First-principles data

CaCu6Zn6 (Immm) was studied in r2SCAN, where its states at the Fermi level equals 0.30 per eV per atom.
tetragonal CaTlH (P4/nmm) was studied in r2SCAN, where its states at the Fermi level equals 0.25 per eV per atom.
Within r2SCAN, tetragonal NiPt3Zn4 (I4/mmm) is found to have a states at the Fermi level of 0.23 per eV per atom.
tetragonal Y2MnCoSi2 (P-4m2) was studied in r2SCAN, where its states at the Fermi level equals 0.53 per eV per atom.
Within r2SCAN, tetragonal Ti4VRh3 (I4/mmm) is found to have a states at the Fermi level of 0.37 per eV per atom.
Within r2SCAN, monoclinic Sc4CoSn (C2/c) is found to have a states at the Fermi level of 0.62 per eV per atom.
Within r2SCAN, monoclinic FeNi5Pd6 (P2/m) is found to have a states at the Fermi level of 0.97 per eV per atom.
Within r2SCAN, orthorhombic Y3Zn9Al2 (Immm) is found to have a states at the Fermi level of 0.38 per eV per atom.
Within r2SCAN, Pd3Ge4 (R-3m) is found to have a states at the Fermi level of 0.36 per eV per atom.
Within r2SCAN, NiRh3Ge4 (Pm) is found to have a states at the Fermi level of 0.30 per eV per atom.
Hf2Ti3Cu2 (R3m) was studied in r2SCAN, where its states at the Fermi level equals 0.64 per eV per atom.
hexagonal CaYGa (P63/mmc) was studied in r2SCAN, where its states at the Fermi level equals 0.12 per eV per atom.